Q: What does DFT (r2SCAN) give for an O atom (neighbours Ga at 1.88 Å (which has 3 O), Zn at 2.07 Å (4 O), Zn at 2.08 Å (4 O), In at 2.20 Å (5 O); 2.66 Å from the defect) at an O vacancy (charge +1; the missing O was bonded to 1 In, 1 Ga and 2 Zn; nearest metals Ga at 1.8 Å, In at 2.0 Å, Zn at 2.1 Å, Zn at 2.1 Å and Zn at 3.5 Å) in amorphous oxide with a metal composition of In:Ga:Zn = 1:3:6 (remark: not checked against measurements; a learned potential made the glass; this form is never the stable one in HSE06)?
A: The isotropic ¹⁷O hyperfine coupling is -73.4 MHz, the principal ¹⁷O hyperfine value (smallest in size) is -62.0 MHz, the principal ¹⁷O hyperfine value (middle in size) is -62.2 MHz and the principal ¹⁷O hyperfine value (largest in size) is -95.9 MHz.

Task: estimate the DFT (PBEsol) result for GaN (gallium(III) nitride) (P63mc, no. 186) (WZ, [10-11] tension, other σ_ij = 0).
Answer: true tensile stress (at 1% tensile strain) 2.46 GPa, true tensile stress (at 2.5% tensile strain) 6.19 GPa, true tensile stress (at 5% tensile strain) 12.4 GPa, true tensile stress (at 7.5% tensile strain) 18.3 GPa, true tensile stress (at 10% tensile strain) 23.8 GPa and true tensile stress (at 12.5% tensile strain) 28.7 GPa

Task: estimate the ωB97M-V with measured sublimation enthalpies result for the reaction of Ir(CH2CHCH2)3 vapor with 9 equiv of O2 gas yielding solid iridium, 9 equiv of CO2 gas and 15/2 equiv of H2 gas (remark: this method missed its lab check).
Answer: reaction enthalpy at 298 K -38.21 eV

Task: estimate the DFT (r2SCAN) result for a Zn atom (bonded to 4 O; to 5 O without the defect; 2.32 Å from the defect) at an O vacancy (charge 0; the missing O was bonded to 1 In, 1 Ga and 2 Zn; nearest metals Zn at 1.7 Å, Ga at 1.8 Å, Zn at 2.3 Å, In at 2.4 Å and Zn at 2.9 Å) in a-InGaZnO4 obtained at a quenching rate of 3 K ps⁻¹ (remark: not checked against measurements; a learned potential made the glass; with the core hole its sign may differ).
Answer: initial-state Zn 1s binding-energy shift (relative to its element's mean in the defect-free film) 0.27 eV and initial-state Zn 1s binding-energy shift (relative to the same atom without the defect) 0.32 eV

Task: estimate the ωB97M-V//ωB97X-D3(BJ) result for the gas-phase dissociation AuMe(PF3)⁻ → Au(PF3)⁻ + CH3 (remark: not checked against measurements).
Answer: dissociation energy at 0 K 1.88 eV

Q: What does RPBE ΔSCF on r²SCAN+rVV10 geometries give for a C atom (bonded to 3 H and N; one of 6 alike) of intact adsorbed ZrCp(NMe2)3 on Mo(110), with half a layer of O in threefold hollows (2×1) (coverage 0.89 per nm²) (remark: not checked against measurements; at best metastable, as a reacted form is lower)?
A: The core-level C 1s binding-energy shift (relative to C bonded to 3 H and N in gaseous ZrCp(NMe2)3, after adding the adsorbate-free surface's work function) is -0.46 eV.

Task: estimate the PBEsol on r²SCAN geometries result for interstitial Ta in TiN (Fm-3m) (remark: not checked against measurements; it pushes an atom of Ti off its site).
Answer: solution energy (against bulk Ta) 10.05 eV

Q: What does rev-vdW-DF2//r²SCAN+rVV10 give for the reaction Hf* + 4 F* + 4 SiCl4(g) → Hf vacancy + HfCl4(g) + 4 SiFCl3(g) at a top Hf atom (originally bonded to 5 F and 1 O) on a-HfO2 with an areal fluorine density of 6.7×10¹⁴ cm⁻² (in-plane supercell area: 1.19 nm2) (remark: r2SCAN+rVV10 missed its lab check on which materials etch; one patch of a glass that a learned potential made; the surface is metastable, as it has a lower form)?
A: The overall reaction energy per atom removed is 2.32 eV.